DFT results

crystal; space group; case; method; Cu–As interatomic distance (4 closest As neighbours) [Å]; Cu–As stretching force constant for the 4 nearest As neighbors [eV/Å²]
cubic BAs; No. 216; copper at the boron position, charge state -2; HSE; 2.20; 10.3